DFT results

## T′-phase La₂CuO₄, (001) in-plane biaxial strain of +2%
PBEsol+DMFT results
remark: doubtful: the run may have ended in a false, metastable or unconverged electronic or spin state
maximum dynamically screened moment of a d shell in the paramagnetic state: 0.033 μB
instantaneous d-shell moment (maximum over sites): 0.580 μB
quasiparticle mass renormalisation: 1.028

## hafnium zirconium molybdenum telluride HfZrMoTe₆ [P3m1]
PBEsol+DMFT results
maximum dynamically screened moment of a d shell in the paramagnetic state: 0.744 μB
instantaneous d-shell moment (maximum over sites): 2.038 μB
quasiparticle mass renormalisation: 1.301

## manganese zinc cobalt nitride MnZn₆CoN₂ [I4/mmm]
PBEsol+DMFT results
maximum dynamically screened moment of a d shell in the paramagnetic state: 2.574 μB
instantaneous d-shell moment (maximum over sites): 2.942 μB

## intermetallic Ta₂Pd [Fmmm]
PBEsol+DMFT results
maximum dynamically screened moment of a d shell in the paramagnetic state: 0.018 μB
instantaneous d-shell moment (maximum over sites): 0.796 μB
quasiparticle mass renormalisation: 1.005